First-principles data

- InGaZnO4 [P2/m, #10], oxygen–zinc divacancy (V(O)–V(Zn)), Ga and Zn ordered in rows, charge +1, spin 1/2, on the O site with 2 Ga and 2 Zn at a mean 1.99 Å, about C1 symmetry, nucleus: In with 6 O at 2.12 to 2.23 Å, 2.22 Å from the atom with the most spin: r2SCAN on HSE06 geometries CQ(¹¹⁵In) 169 MHz, integrated spin magnetization in the atom's Voronoi volume -0.004 electrons